Simulation summary

crystal	space group	case	method	remark	result
(0 1 0)-oriented B₅PAs₂Sb₂ surface	Imm2	6.9 Å thick film	MS-PBEl	-	electron affinity 4.52 eV
Ti₃ZnO	Cmcm	neutral V(Zn) center, supercell of 30 atoms	r2SCAN	-	mean outward shift of the defect site's first shell of neighbours -0.045 Å; largest shift of a host atom 0.081 Å
Au4Cu	I4/mmm	Pt substituting for Au (next to 8 Au and 4 Cu), 1 in 20	r2SCAN+SOC	doubtful: it includes the strain energy of another functional's geometry	substitution energy -0.13 eV
(1 1 0)-oriented TlTaF₆ surface	Fm3̄m	10.0 Å thick film	r2SCAN	-	surface energy 0.11 J/m²
ErTiGe	-	(001) film, film thickness ~8 Å	PBEsol	-	work function 2.89 eV
VIr2Co	P4/mmm	Ti substituting for V, 1 in 8	r2SCAN+SOC	-	density of states within about 0.4 eV of the Fermi level 0.609 states/eV per atom
Sc₂ZnO₄	Fd3̄m	In(Zn) center, 1 out of 4	HSE06	-	substitution energy 1.90 eV
ordered Al₀.₅Ga₀.₅N	P3m1	neutral V(Ga) center (site 2 of 2), 32-atom cell, μ_i = μ_i(pure element)	PBEsol	doubtful	formation energy 7.43 eV
ordered Ge₂.₇₅Si₀.₂₅C	Pm	neutral Siᵢ center, 48-atom cell, μ_i = μ_i(pure element)	MACE-MPA-0 (machine-learned potential)	-	formation energy 2.26 eV
Cu₂Co₂TiSnSe₈	C2/m	-	PET-OMat-S (machine-learned potential)	-	volume 20.4 Å³ per atom
LiSr₄TaNb₂O₁₂	I4/mmm	-	r2SCAN	-	volume 13.0 Å³ per atom
AgI	P6₃mc	neutral V(I) center (site 1 of 2), supercell of 32 atoms	LDA	doubtful: the moment doesn't fit the electron count, so bands are partly filled on this k-mesh	net spin moment of the cell 0.555 μB; largest spin moment on one atom 0.114 μB
In₇GaPAs₇	P1	-	MS-PBEl	-	calculated gap between filled and empty levels 0.000 eV
In2GaAl2Sb5	I-4m2	(100) surface, 6.7 Å film	HSE06	-	electron affinity 4.46 eV
(0 1 0)-oriented InGa₃N₃As surface	Cm	8.7 Å thick film	HISS	doubtful: it includes the strain energy of another functional's geometry	surface energy 0.45 J/m²
(0 0 1)-oriented Au₃InGaSb surface	P2₁/m	8.1 Å thick film	rev-vdW-DF2	-	density of states within about 0.2 eV of the Fermi level 0.355 states/eV per atom